Rh(C5H7O2)3 adsorbed on Zn-modified Rh(111) (15.9 Zn adatoms per nm²), 1.57 nm² cell, acac: acetylacetonate by optB88-vdW//rev-vdW-DF2 (remark: the same calculation in rev-vdW-DF2 missed its lab check on clean surfaces; it binds differently on the clean surface) -> coverage-induced change in adsorption energy from the clean surface (positive if weaker) 1.81 eV
Ru(acac)2(CO)2 adsorbed on Ru(0001) precovered with 5.7 NH per nm², 1.59 nm² cell, acac: acetylacetonate by rev-vdW-DF2 (remark: this method missed its lab check on clean surfaces) -> coverage-induced change in adsorption energy from the clean surface (positive if weaker) 0.57 eV
O3 adsorbed on Ir(111) precovered with 1.9 hfac per nm², 1.61 nm² cell, hfac: hexafluoroacetylacetonate by optB88-vdW//rev-vdW-DF2 (remark: the same calculation in rev-vdW-DF2 missed its lab check on clean surfaces; the layer rearranges into a higher form than its reference, and a lower one may exist; an adsorbed state may be short-lived; it may split as it lands; the clean surface was searched harder than the layer; the clean surface's cell may differ in width) -> coverage-induced change in adsorption energy from the clean surface (positive if weaker) 0.13 eV
atomic H adsorbed on Mo(110) precovered with 1.1 PhMe per nm², slab cell with a surface area of 1.75 nm² by rev-vdW-DF2 (remark: this method missed its lab check on clean surfaces; the clean surface's cell may differ in width) -> coverage-induced change in adsorption energy from the clean surface (positive if weaker) -0.02 eV